First-principles data

Q: What does r²SCAN give for Li₃Mg₂Pd₃Ge₃ in P3m1, #156?
A: The magnetic moment is 0.00 μB per atom.

Q: What does r²SCAN+rVV10 give for KCu₄As₂ in R3̄m, #166?
A: The magnetic moment is 0.00 μB per atom.

Q: What does r²SCAN give for Rh₃InC in Pm3̄m, #221?
A: The magnetic moment is 0.00 μB per atom.

Q: What does r²SCAN give for PdSi3As4 in I-42m?
A: The magnetic moment is 0.00 μB per atom.

Task: estimate the r²SCAN result for TlBa₂TaO₆ in C2/m, #12.
Answer: magnetic moment 0.00 μB per atom

Q: What does r²SCAN give for YPbSn₂ in P4/mmm, #123?
A: The magnetic moment is 0.00 μB per atom.

Q: What does r²SCAN give for TlTiOF₃ in Pmm2, #25?
A: The magnetic moment is 0.00 μB per atom.

Q: What does r²SCAN give for BPS₄ in I4̄, #82?
A: The magnetic moment is 0.00 μB per atom.

Q: What does r²SCAN+rVV10 give for RbAg₃S₂ in P3̄m1, #164?
A: The magnetic moment is 0.00 μB per atom.

Q: What does r²SCAN give for VBe in P4/mmm, #123?
A: The magnetic moment is 0.00 μB per atom.

Q: What does r²SCAN+rVV10 give for AsSI in P2₁/c, #14?
A: The magnetic moment is 0.00 μB per atom.

Task: estimate the r²SCAN+rVV10 result for Zr₂P₃S in P4/nmm, #129.
Answer: magnetic moment 0.00 μB per atom

Q: What does r²SCAN give for rock-salt SnS in Fm-3m?
A: The magnetic moment is 0.00 μB per atom.

Task: estimate the r²SCAN+rVV10 result for Li₂HgCl₂ in I4/mmm, #139.
Answer: magnetic moment 0.00 μB per atom

Q: What does r²SCAN give for Zn₅TeSe₄ in I4̄m2, #119?
A: The magnetic moment is 0.00 μB per atom.

Task: estimate the r²SCAN+rVV10 result for CaPtP in P6₃/mmc, #194.
Answer: magnetic moment 0.00 μB per atom